Calculated properties

crystal, space group, case, method, remark, isotropic ¹¹⁹Sn hyperfine coupling a [MHz], axial ¹¹⁹Sn hyperfine coupling b (A∥ = a + 2b) [MHz]
monoclinic hafnium oxide, -, "Ca_{Hf}-Sn_{Hf}, charge -1, spin 1/2, about C1 symmetry, nucleus: Sn with 6 O at 2.00 to 2.13 Å, part of the defect, 2.0 Å from the atom with the most spin", PBEsol on HSE06 geometries, this charge is never the stable one; the isotropic part lacks core polarization, 113, 3.51
rutile tin dioxide, -, "Zn_{Sn} defect, charge +2, spin 2, about C2v symmetry, nucleus: Sn with 6 O at 2.04 to 2.07 Å, 4.71 Å from the atom with the most spin, mean of 2 alike", DD-PBE0 on HSE06 geometries, "a lower, rearranged state exists; the isotropic part lacks core polarization", 7.07, 0.12
C (carbon), Fd-3m, "Mg_{C}-Sn_{C}, charge +2, spin 1, about C3v symmetry, nucleus: Sn with 6 C at 2.01 to 2.29 Å and 1 Mg at 2.25 Å, part of the defect, 2.01 Å from the atom with the most spin", DD-PBE0 on HSE06 geometries, probably depends on the cell's size; the isotropic part lacks core polarization, 743, 18.0